tetragonal PtPd2V (space group P4/mmm)
functional: GGA-PBEsol
DOS near EF (about ±0.2 eV): 1.080 states/eV per atom
mean magnitude of the group velocity on the Fermi surface: 2.326 10⁵ m/s
spin polarization P close to the Fermi level: 84.18 %
largest local spin magnetic moment μ_spin: 1.324 μ_B

MgY2In (space group Fm-3m)
functional: r²SCAN-L
calculated band gap: 0.00 eV

monoclinic HfAg4Te3S (space group Cm)
functional: DD-RSH-CAM
calculated band gap: 2.24 eV

tetragonal Ni2Rh4Ti2B (space group I4/mmm)
functional: HSE
formation energy per atom: -0.75 eV atom⁻¹

monoclinic InAgSe2O8 (space group C2/m)
functional: MACE-MPA-0 (machine-learned potential)
polycrystalline shear modulus in the Voigt-Reuss-Hill approximation: 15.60 GPa
Young's modulus E in the Hill approximation: 40.82 GPa
ν (Hill average): 0.309
polycrystalline P-wave velocity: 3.605 km/s
transverse sound velocity vt of the polycrystalline aggregate: 1.896 km/s
elastic Debye temperature θD: 249.3 K

orthorhombic In6Cd2Sr2O12Te (space group Fmm2)
functional: r²SCAN
remark: doubtful
orientationally averaged effective hole mass (harmonic average): 7.234 m0

trigonal TiWS3Te (space group P3m1)
functional: GGA-PBEsol
remark: doubtful: it includes the strain energy of another functional's geometry
formation energy per atom: -0.86 eV atom⁻¹

trigonal barium disilicide (space group P-3m1), 0.5 GPa
functional: r²SCAN
elastic Debye temperature θD: 353.0 K
experiment: BaSi2 (Pnma) at ambient pressure: Debye temperature = 260 K